First-principles data

compound & space group & system & theory & remark & strain normal to the (010) plane [%] \\
\hline
Mn₆Pt₅Cu & No. 47 & under biaxial strain of -1.6% in the (010) plane & PBE & doubtful & 2.410 \\
MoAg & No. 65 & under biaxial strain of +1.2% in the (010) plane & PBEsol & - & -1.675 \\
Ni₂InBi & No. 31 & under biaxial strain of +4.5% in the (010) plane & PBE & - & -6.127 \\
Cu₃TaAs₂I₂ & No. 35 & under biaxial strain of +0.75% in the (010) plane & PBEsol & - & -0.557 \\